First-principles data

At the PBEsol level, Mg₂ZnO₃ in P6̄m2, #187 shows a lowest optical-branch frequency at the BZ center (negative for an imaginary mode) of 105.0 1/cm, an average lattice thermal conductivity at room temperature of 24.14 W/(m·K), an in-plane (⊥ c) lattice thermal conductivity at room temperature of 22.30 W/(m·K), a c-axis lattice thermal conductivity at room temperature of 27.82 W/(m·K) and a κ_l,avg (300 K, no isotope scattering) of 24.93 W/(m·K).